Compound & Space group & Method & Mass per unit volume [g/cm3] & E_compound − E_competing phases [meV atom⁻¹] & Cohesive energy [eV/atom] & DOS(E_F) [per eV per atom] \\
\hline
KV5Se8 & C2/m & r2SCAN & 5.18 & 4 & 4.24 & 0.21 \\